Calculated properties

At the RPBE//rev-vdW-DF2 level, the reaction CH2C(C)CH2* + O* → CH2C(C)CH* + OH* on Ru(0001) shows an energy barrier measured from the isolated adsorbed reactants of 1.72 eV.

At the optB88-vdW//rev-vdW-DF2 level, Mo(OH)Cl$_{4}$* + H* → MoCl$_{4}$* + H$_{2}$O* on Mo(110) (remark: the same calculation in rev-vdW-DF2 missed its lab check; only an estimate, as no saddle converged) shows an energy barrier measured from the isolated adsorbed reactants of 0.91 eV.